- B3NP2 (Imm2), neutral P-on-B antisite (next to 2 N), 30-atom cell: r2SCAN meta-GGA largest shift of a host atom 0.527 Å